HSE06+D3 run on C18H12N4 (space group P-1), at 1 GPa (remark: doubtful) finished: hole effective mass mh* harmonically averaged over directions = 0.707 m₀
DFT (PBEsol) run on Ti₂Mo₂Ru (space group I4/mmm) (remark: without LO-TO splitting) finished: highest phonon wavenumber at q = 0 (without LO–TO splitting) = 337 1/cm